DFT results

r2SCAN+rVV10 predicts that P-3m1 Ni2In3(0001) on F-43m ZnS(110) has a minimum distance across the interface d_min of 2.45 Å and an interface dipole Δ of -0.689 eV.
r2SCAN+rVV10 gives I4/mmm TiAl3(112) on F-43m BN(110) a minimum distance across the interface d_min of 1.95 Å and an interface dipole Δ of -0.771 eV.